Simulation summary

## CdNaS3Sb [C2/c]
DFT-r2SCAN results
average Na Bader charge: 0.87 e
average Cd Bader charge: 0.99 e
average Sb Bader charge: 1.23 e
average S Bader charge: -1.03 e

## LaYPt2Si2 [P-3m1]
DFT-r2SCAN results
average La Bader charge: 1.63 e
average Y Bader charge: 1.86 e
average Pt Bader charge: -1.95 e
average Si Bader charge: 0.20 e

## C10H16CuIN4S2 [C2/c]
r²SCAN+rVV10 results
average N Bader charge: -1.32 e
average H Bader charge: 0.09 e
average Cu Bader charge: 0.42 e
average C Bader charge: 0.43 e
average S Bader charge: -0.11 e
average I Bader charge: -0.61 e

## AgAuCa [Imm2]
DFT-r2SCAN results
average Ca Bader charge: 1.44 e
average Ag Bader charge: -0.45 e
average Au Bader charge: -0.98 e

## Co3MnTe4 [P-43m]
DFT-r2SCAN results
average Co Bader charge: 0.47 e
average Mn Bader charge: 0.83 e
average Te Bader charge: -0.56 e

## Ir4Mn3V [Pmmm]
DFT-r2SCAN results
average V Bader charge: 1.33 e
average Mn Bader charge: 0.85 e
average Ir Bader charge: -0.97 e

## ordered In0.875Al0.125 [Fm-3m]
DFT-r2SCAN results
average In Bader charge: -0.02 e
average Al Bader charge: 0.12 e

## As2CuRb5 [P6_3/mmc]
r²SCAN+rVV10 results
average Rb Bader charge: 0.70 e
average Cu Bader charge: -0.28 e
average As Bader charge: -1.60 e

## SrGeP2 [I-42d]
DFT-r2SCAN results
average Sr Bader charge: 1.48 e
average Ge Bader charge: 0.72 e
average P Bader charge: -1.10 e

## C7H7NS4W [P-1]
r²SCAN+rVV10 results
average N Bader charge: -1.37 e
average H Bader charge: 0.09 e
average W Bader charge: 1.91 e
average C Bader charge: 0.12 e
average S Bader charge: -0.50 e

## La10Ga3Te3 [P-62m]
DFT-r2SCAN results
average La Bader charge: 1.00 e
average Ga Bader charge: -1.79 e
average Te Bader charge: -1.53 e

## GeTa2 [I4/mcm]
DFT-r2SCAN results
average Ta Bader charge: 0.67 e
average Ge Bader charge: -1.34 e